First-principles data

We ran ωB97M-V/SMD//B3LYP-D4 on the HF-mediated splitting of the Al–O bond in the Al(OH)<sub>2</sub>(H<sub>2</sub>O)-OSi(OH)<sub>3</sub> cluster model of aluminum silicate in aqueous media (3 extra explicit H2O, [etchant] = 1 M, incoming ligand coordinates to the metal first) (remark: this method missed its lab check; the metal has fewer neighbors than in many solids, so may react far more easily than its film; the metal may hold too few waters; ωB97M-V's barriers on metals are below measured ones; forms with a further bridge, which can be much lower, were left out) and found that its continuum solvation correction ΔΔG_solv to the free-energy barrier at 25 °C is -10.7 kJ/mol, its ZPE correction to the activation free energy at 25 °C is -6.4 kJ/mol, its thermal enthalpy term in the activation free energy at 25 °C is -1.2 kJ/mol and its entropic barrier −TΔS‡ at 25 °C is 1.1 kJ/mol.